Mo-site Ta at the symmetric tilt grain boundary with (112) boundary plane and [1-10] tilt axis in C11b MoSi2 (solute on the most highly compressed Mo site, 0.82 nm² of boundary per solute atom) was studied in r²SCAN (remark: not checked against measurements), where its energy change on moving the solute from a substitutional site in bulk MoSi2 to the segregation site equals 0.02 eV.